We ran r2SCAN+rVV10 on Y6MnTe2 in P-62m and found that its net magnetic moment is 0.07 μB/atom.
We ran r2SCAN on Ca2Ir2ZnAl3 in Cm and found that its states at the Fermi level is 0.47 per eV per atom.